Calculated properties

With rSCAN, we obtain for Kr (Im-3m) (remark: doubtful) a mh* (harmonic average over directions) of 2.955 mₑ.
With MACE-MPA-0+D3(BJ) (machine-learned potential), we obtain for Ba4Hf3S10 (barium hafnium sulfide) (I4/mmm) (shear strain of +1.2% between the [100] and [001] directions) a strain energy Es of 0.249 meV/atom and a shear component of the stress tensor of 0.266 GPa.
Calculations on HfMn2Ga5 intermetallic (I4/mmm) (AFM stacking of FM (100) layers) with r²SCAN yield a net magnetic moment μ of 0.00 μB/atom.
Calculations on ordered Zr0.5Ti0.5O2 (P2/c) (under biaxial strain of -3% in the (010) plane) with r²SCAN yield a mh* (harmonic average over directions) of 1.929 mₑ and a direction-averaged in-plane stress σip (positive for tension) of -14.79 GPa.
Calculations on 15R-SiC (R3m) (shear strain of +2.25% between the [11-20] and [1-100] directions) with AK13 yield a me* of 0.39 mₑ. Experiment gives unstrained SiC (15R, R3m) an electron mass of 1 m_e.
With LDA, we obtain for Pb2AlNbO6 (lead aluminum niobium oxide) (Fm-3m) a Poisson's ratio from the Hill-averaged bulk and shear moduli of 0.282, a polycrystalline longitudinal elastic wave velocity vl of 6.105 km s⁻¹, a polycrystalline transverse sound velocity of 3.365 km s⁻¹ and a Debye temperature from elastic wave velocities of 493.0 K.
Calculations on SnCdSSe (Pmmn) with PET-OMat-S (machine-learned potential) yield a lowest q = 0 optical phonon frequency ν_opt (minus sign if imaginary) of -84.76 1/cm.
With HSE06+D3(BJ), we obtain for FeI4 (iron iodide) (I-42m) (remark: doubtful: it relaxed to a cell whose proportions differ from the given one's by over 8%) a computed electronic band gap of 0.00 eV.
Calculations on Rh4Fe intermetallic (R-3m) (pressure: 12 GPa) with TASK (remark: doubtful: the run may have ended in a false, metastable or unconverged electronic or spin state) yield a net magnetic moment μ of 0.68 μB/atom.
Calculations on paraelectric BaAl2O4 (uniaxial [0001] strain of +1.2%) with r²SCAN (remark: doubtful) yield a mh* (harmonic average over directions) of 2.148 mₑ.
With mBEEF, we obtain for C10H8BrNO2S (P-1) (remark: doubtful) a mh* (harmonic average over directions) of 3.206 mₑ.
Calculations on In2ScBN4 (R3m) with r²SCAN yield a computed minimum direct band gap of 1.014 eV.